Simulation summary

formula & symmetry & method & result \\
\hline
MgZnTe$_{2}$ & P3m1, no. 156 & r²SCAN+rVV10 & elastic stiffness constant C$_{11}$ 67.5 GPa; elastic stiffness constant C$_{12}$ 33.5 GPa; elastic stiffness constant C$_{13}$ 27.6 GPa; elastic stiffness constant C$_{33}$ 83.2 GPa; elastic stiffness constant C$_{44}$ 13.4 GPa; elastic stiffness constant C$_{14}$ 0.5 GPa \\
Hf$_{3}$AlC & Cmcm, no. 63 & r²SCAN & elastic stiffness constant C$_{11}$ 299 GPa; elastic stiffness constant C$_{12}$ 94.0 GPa; elastic stiffness constant C$_{13}$ 83.7 GPa; elastic stiffness constant C$_{22}$ 237 GPa; elastic stiffness constant C$_{23}$ 80.6 GPa; elastic stiffness constant C$_{33}$ 311 GPa \\
ZnGa2Te3Se & P1 & r²SCAN+rVV10 & elastic stiffness constant C$_{11}$ 59.9 GPa; elastic stiffness constant C$_{12}$ 27.8 GPa; elastic stiffness constant C$_{13}$ 30.3 GPa; elastic stiffness constant C$_{22}$ 58.4 GPa; elastic stiffness constant C$_{23}$ 30.3 GPa; elastic stiffness constant C$_{33}$ 60.6 GPa \\
Cu$_{4}$FeGe$_{2}$S$_{7}$ & C2, no. 5 & r²SCAN & elastic stiffness constant C$_{11}$ 130 GPa; elastic stiffness constant C$_{12}$ 67.4 GPa; elastic stiffness constant C$_{13}$ 49.3 GPa; elastic stiffness constant C$_{22}$ 112 GPa; elastic stiffness constant C$_{23}$ 70.1 GPa; elastic stiffness constant C$_{33}$ 127 GPa \\
Ca$_{2}$PtP & Amm2, no. 38 & r²SCAN & elastic stiffness constant C$_{11}$ 156 GPa; elastic stiffness constant C$_{12}$ 13.4 GPa; elastic stiffness constant C$_{13}$ 49.2 GPa; elastic stiffness constant C$_{22}$ 90.2 GPa; elastic stiffness constant C$_{23}$ 56.4 GPa; elastic stiffness constant C$_{33}$ 108 GPa \\
Sc$_{2}$InTe$_{4}$ & Cmcm, no. 63 & r²SCAN+rVV10 & elastic stiffness constant C$_{11}$ 95.5 GPa; elastic stiffness constant C$_{12}$ 30.5 GPa; elastic stiffness constant C$_{13}$ 20.4 GPa; elastic stiffness constant C$_{22}$ 85.2 GPa; elastic stiffness constant C$_{23}$ 32.4 GPa; elastic stiffness constant C$_{33}$ 86.6 GPa \\
Tl$_{3}$AgTe$_{2}$ & P2$_{1}$/c, no. 14 & r²SCAN+rVV10 & elastic stiffness constant C$_{44}$ 13.6 GPa; elastic stiffness constant C$_{55}$ 10.3 GPa; elastic stiffness constant C$_{66}$ 7.5 GPa; elastic stiffness constant C$_{15}$ -3.8 GPa; elastic stiffness constant C$_{25}$ -2.8 GPa; elastic stiffness constant C$_{35}$ 1.9 GPa \\
LaMg$_{5}$Zn$_{2}$ & Immm, no. 71 & r²SCAN & elastic stiffness constant C$_{11}$ 52.7 GPa; elastic stiffness constant C$_{12}$ 36.7 GPa; elastic stiffness constant C$_{13}$ 45.8 GPa; elastic stiffness constant C$_{22}$ 91.3 GPa; elastic stiffness constant C$_{23}$ 17.6 GPa; elastic stiffness constant C$_{33}$ 84.7 GPa \\